DFT results

Task: estimate the DFT (LDA) result for IrAgCu2 (space group P4/mmm).
Answer: frequency of the lowest Γ-point optical mode (negative values denote imaginary frequencies) 103.3 cm^-1

Task: estimate the DFT-PBEsol result for Lu2PtO2 (space group I4/mmm).
Answer: frequency of the lowest Γ-point optical mode (negative values denote imaginary frequencies) 42.62 cm^-1

Q: What does DFT-PBEsol give for TaAs (space group I41md) (+0.5% uniaxial deformation along [001])?
A: The frequency of the lowest Γ-point optical mode (negative values denote imaginary frequencies) is 124.9 cm^-1.

Q: What does HISS give for SnAuAgIn (space group I-4m2)?
A: The frequency of the lowest Γ-point optical mode (negative values denote imaginary frequencies) is 46.32 cm^-1.